When the reaction O-H* + RuO4 → O-RuO3(OH)* at a full inhibitor layer of 2,2,6,6-tetramethyl-3,5-heptanedione (enol) (bound by Hthd + OH* → C11H19O2* + H2O; 1.4 per nm²), less one molecule per cell, on amorphous SiO2 surface bearing 4.1 OH groups per nm² (1.45 nm² cell, gas at 10 Pa) is calculated with transition-state theory on optB88-vdW//r2SCAN+rVV10 (remark: not checked against measurements; one patch of a glass that a learned potential made; the product can fall back, so it assumes a further step that takes 1 s; the slab has a lower form; with estimated vibrations), the log10 of the net rate per site in s⁻¹ at 150 °C, ignoring competing reactions is -18.4, the log10 of the net rate per site in s⁻¹ at 250 °C, ignoring competing reactions is -17.2 and the log10 of the net rate per site in s⁻¹ at 350 °C, ignoring competing reactions is -16.4.